Calculations on a complex of Hf-site Ti and Hf-site Y in o-HfO2 in Pca21, no. 29 (charge 0, spin 1/2, about C1 symmetry, nucleus: O with 3 Hf at 2.05 to 2.15 Å, 2.71 Å from the atom with the most spin) with PBEsol on HSE06 geometries (remark: a lower, rearranged state exists; the electron may be partly the host's own) yield an a_iso(¹⁷O) of -4.48 MHz, a ¹⁷O anisotropic HFCC A_aniso (A∥ = A_iso + 2A_aniso) of -9.44 MHz, a ¹⁷O CQ of 0.83 MHz and a site spin magnetisation (Voronoi-cell integration) of 0.059 electrons. With DD-PBE0 on HSE06 geometries, we obtain for F on O's site next to a vacancy of Zr in ZrSiO4 in I41/amd (charge 0, spin 1/2, about C1 symmetry, nucleus: O with 1 Si at 1.61 Å and 2 Zr at 2.15 to 2.28 Å, 2.72 Å from the atom with the most spin) (remark: this charge is never the stable one) an a_iso(¹⁷O) of -1.78 MHz, a ¹⁷O anisotropic HFCC A_aniso (A∥ = A_iso + 2A_aniso) of -4.70 MHz and a site spin magnetisation (Voronoi-cell integration) of 0.024 electrons. Calculations on Be on C's site next to O on C's site in C in Fd-3m (charge -1, spin 1/2, about Cs symmetry, nucleus: O with 2 C at 1.45 Å and 1 Be at 1.62 Å, part of the defect, 2.07 Å from the atom with the most spin) with PBEsol on HSE06 geometries yield an a_iso(¹⁷O) of -186 MHz, a ¹⁷O anisotropic HFCC A_aniso (A∥ = A_iso + 2A_aniso) of -14.4 MHz and a site spin magnetisation (Voronoi-cell integration) of 0.101 electrons. With r²SCAN on HSE06 geometries, we obtain for Ga-site Ag in β-Ga2O3 (charge 0, spin 1, on the Ga site with 6 O at a mean 2.00 Å, about Cs symmetry, nucleus: O with 2 Ga at 1.81 to 1.82 Å and 1 Ag at 2.08 Å, 2.08 Å from the atom with the most spin) (remark: in a test radical the isotropic part was over 25% off the all-electron value) an a_iso(¹⁷O) of -48.2 MHz and a ¹⁷O anisotropic HFCC A_aniso (A∥ = A_iso + 2A_aniso) of -11.8 MHz. Calculations on a complex of Al-site C and Al-site Y in sapphire (Al2O3) (charge 0, spin 1/2, about C1 symmetry, nucleus: O with 4 Al at 1.84 to 1.97 Å, 2.54 Å from the atom with the most spin) with r²SCAN on HSE06 geometries (remark: in a test radical the isotropic part was over 25% off the all-electron value) yield an a_iso(¹⁷O) of -7.41 MHz and a ¹⁷O anisotropic HFCC A_aniso (A∥ = A_iso + 2A_aniso) of -3.04 MHz. Calculations on a complex of Zr-site Y and Zr-site Y in ordered Hf0.5Zr0.5O2 in Pc, no. 7 (polar orthorhombic phase, Hf and Zr in alternate (001) planes, charge -1, spin 1/2, about C1 symmetry, nucleus: O with 2 Hf at 2.10 to 2.17 Å, 1 O at 2.38 Å and 1 Y at 2.40 Å, with the most spin) with r²SCAN on HSE06 geometries (remark: this charge is never the stable one; in a test radical the isotropic part was over 25% off the all-electron value) yield an a_iso(¹⁷O) of -79.1 MHz and a ¹⁷O anisotropic HFCC A_aniso (A∥ = A_iso + 2A_aniso) of -92.2 MHz. With hybrid DFT (HSE06), we obtain for a complex of Ge-site Hf and a missing O atom in alpha-quartz GeO2 in P3121, no. 152 (charge +1, spin 1/2, about C1 symmetry, nucleus: O with 2 Ge at 1.74 to 1.78 Å, 1.78 Å from the atom with the most spin) (remark: this charge is never the stable one) an a_iso(¹⁷O) of -29.0 MHz, a ¹⁷O anisotropic HFCC A_aniso (A∥ = A_iso + 2A_aniso) of -21.9 MHz, a ¹⁷O CQ of -6.83 MHz, an asymmetry parameter of the electric-field-gradient (EFG) tensor of 0.88, a site spin magnetisation (Voronoi-cell integration) of 0.122 electrons and a site-projected net spin of s character (PAW sphere) of 0.004 electrons. With hybrid DFT (HSE06), we obtain for a complex of Mg-site Na and a missing O atom in MgO in Fm-3m, no. 225 (charge 0, spin 1/2, about C4v symmetry, nucleus: O with 6 Mg at 2.09 to 2.13 Å, 2.09 Å from the atom with the most spin, mean of 4 alike) an a_iso(¹⁷O) of -17.8 MHz, a ¹⁷O anisotropic HFCC A_aniso (A∥ = A_iso + 2A_aniso) of -3.29 MHz, a site spin magnetisation (Voronoi-cell integration) of 0.022 electrons, a site-projected net spin of s character (PAW sphere) of 0.002 electrons and a p-projected spin magnetization within the atom's PAW sphere of 0.015 electrons. With DD-PBE0 on HSE06 geometries, we obtain for Zr-site Pb in m-ZrO2 (charge +1, spin 1/2, about C1 symmetry, nucleus: O with 1 Pb at 2.09 Å and 2 Zr at 2.09 to 2.14 Å, 2.73 Å from the atom with the most spin) an a_iso(¹⁷O) of -2.72 MHz, a ¹⁷O anisotropic HFCC A_aniso (A∥ = A_iso + 2A_aniso) of -4.70 MHz, a ¹⁷O CQ of -5.17 MHz and a site spin magnetisation (Voronoi-cell integration) of 0.025 electrons. With r²SCAN on HSE06 geometries, we obtain for a complex of Zn-site Ag and O-site F in wurtzite ZnO in P63mc, no. 186 (charge +1, spin 1/2, about Cs symmetry, nucleus: O with 3 Zn at 1.98 to 1.99 Å and 1 Ag at 2.14 Å, 2.14 Å from the atom with the most spin) (remark: in a test radical the isotropic part was over 25% off the all-electron value) an a_iso(¹⁷O) of -58.7 MHz and a ¹⁷O anisotropic HFCC A_aniso (A∥ = A_iso + 2A_aniso) of -35.3 MHz. Calculations on La-site Cu in hexagonal La2O3 (charge +1, spin 1/2, about C1 symmetry, nucleus: O with 4 La at 2.37 to 2.45 Å, 2.92 Å from the atom with the most spin) with hybrid DFT (HSE06) (remark: a lower, rearranged state exists) yield an a_iso(¹⁷O) of -3.57 MHz, a ¹⁷O anisotropic HFCC A_aniso (A∥ = A_iso + 2A_aniso) of -5.10 MHz, a ¹⁷O CQ of -0.80 MHz, an asymmetry parameter of the electric-field-gradient (EFG) tensor of 0.28, a site spin magnetisation (Voronoi-cell integration) of 0.027 electrons and a site-projected net spin of s character (PAW sphere) of 0.001 electrons. With PBEsol on HSE06 geometries, we obtain for In-site Au in bixbyite In2O3 in Ia-3, no. 206 (charge +1, spin 1/2, on the In site with 6 O at a mean 2.18 Å, about Ci symmetry, nucleus: O with 1 Au at 2.03 Å and 3 In at 2.22 to 2.27 Å, 2.03 Å from the atom with the most spin, mean of 4 alike) (remark: this charge is never the stable one) an a_iso(¹⁷O) of -6.66 MHz, a ¹⁷O anisotropic HFCC A_aniso (A∥ = A_iso + 2A_aniso) of -4.37 MHz, a ¹⁷O CQ of -6.95 MHz and a site spin magnetisation (Voronoi-cell integration) of 0.024 electrons. With PBEsol on HSE06 geometries, we obtain for a complex of O-site F and Y-site Hf in cubic Y2O3 (charge -1, spin 1/2, on the Y site with 6 O at a mean 2.28 Å, about C1 symmetry, nucleus: O with 4 Y at 2.23 to 2.28 Å, 4.06 Å from the atom with the most spin) an a_iso(¹⁷O) of -11.7 MHz, a ¹⁷O anisotropic HFCC A_aniso (A∥ = A_iso + 2A_aniso) of -2.83 MHz, a ¹⁷O CQ of -0.81 MHz and a site spin magnetisation (Voronoi-cell integration) of 0.056 electrons. With DD-PBE0 on HSE06 geometries, we obtain for a complex of O-site C and a Cu interstitial defect in alpha-quartz SiO2 (charge +2, spin 1/2, about C1 symmetry, nucleus: O with 2 Si at 1.68 to 1.69 Å and 1 Cu at 1.86 Å, 2.54 Å from the atom with the most spin) (remark: may be spin-contaminated) an a_iso(¹⁷O) of 24.7 MHz, a ¹⁷O anisotropic HFCC A_aniso (A∥ = A_iso + 2A_aniso) of 5.59 MHz, a ¹⁷O CQ of 5.40 MHz and a site spin magnetisation (Voronoi-cell integration) of -0.015 electrons. Calculations on vanadium (V, which isn't a vacancy) on Ti's site in anatase TiO2 in I41/amd (charge +2, spin 1/2, about C1 symmetry, nucleus: O with 1 V at 1.91 Å and 2 Ti at 1.99 to 2.01 Å, 2.64 Å from the atom with the most spin) with hybrid DFT (HSE06) (remark: a lower, rearranged state exists) yield an a_iso(¹⁷O) of -9.29 MHz, a ¹⁷O anisotropic HFCC A_aniso (A∥ = A_iso + 2A_aniso) of -6.64 MHz, a ¹⁷O CQ of -2.68 MHz, an asymmetry parameter of the electric-field-gradient (EFG) tensor of 0.48, a site spin magnetisation (Voronoi-cell integration) of 0.038 electrons and a site-projected net spin of s character (PAW sphere) of 0.001 electrons. With DD-PBE0 on HSE06 geometries, we obtain for a complex of Si-site Al and a H interstitial defect in HfSiO4 in I41/amd, no. 141 (charge +1, spin 1/2, about C1 symmetry, nucleus: O with 1 Si at 1.63 Å and 2 Hf at 2.12 to 2.33 Å, 2.67 Å from the atom with the most spin) an a_iso(¹⁷O) of -9.83 MHz, a ¹⁷O anisotropic HFCC A_aniso (A∥ = A_iso + 2A_aniso) of -9.83 MHz, a ¹⁷O CQ of 3.16 MHz and a site spin magnetisation (Voronoi-cell integration) of 0.054 electrons.